Computed values

compound; system; functional; remark; minimum Al–Al bond length [Å]; d_max(Al–Al) [Å]; length of the Al-C bond to the adsorbed species [Å]; length of the Al-N bond to the adsorbed species [Å]; length of the Al-Si bond to the adsorbed species [Å]
bare Al(111); "surface Al atom (bonded to 2 Al, and to C, N and Si of the adsorbate; 2.1 Å above the adsorbate-free surface's top heavy atom) beside the adsorbed product of the step SiMe3* → SiMe2* + Me* (earlier: SiMe3(NMe2) dissociates at its bond to NMe2), coverage 0.91 per nm²"; r2SCAN+rVV10; the product may have lower forms; 2.76; 3.02; 1.98; 2.00; 2.50